{"formula": "diamond cubic Si", "sg": "Fd-3m", "case": "N on Si's site, charge 0, spin 1/2, about C3v symmetry, nucleus: Si with 4 Si at 2.35 to 2.36 Å, 5.83 Å from the atom with the most spin, mean of 3 alike", "xc": "PBEsol on HSE06 geometries", "net spin on the atom (in its Voronoi cell) [electrons]": 0.017}